an O vacancy near the interface of orthorhombic Hf0.5Zr0.5O2(100) on amorphous SiO2 (0.7 Å into the orthorhombic Hf0.5Zr0.5O2 from interface 1) was studied in HSE06 hybrid DFT (remark: one site in one model; shallow levels aren't counted), where its stable charge state with the Fermi level at the VBM of orthorhombic Hf0.5Zr0.5O2 equals 2 e and its stable charge state with the Fermi level at the CBM of orthorhombic Hf0.5Zr0.5O2 equals 0.00 e.